1. PbZn3STe3 (R3m), on the lattice of HgZn3STe3: HISS calculated band-gap energy 1.30 eV
2. Ca4N2ClI (P-6m2, no. 187): GW (G₀W₀@r2SCAN) calculated lowest direct band-gap energy E_dir 3.851 eV